DFT results

compound; case; theory; remark; E_m in the (0 0 1) plane [eV]
4H-silicon carbide; migration of the F interstitial, q = +1; CCSD(T) embedded in RPA+; "The region's orbitals weren't clearly set apart from the rest in both structures, so the two regions may not be alike; this method missed its lab check"; 1.76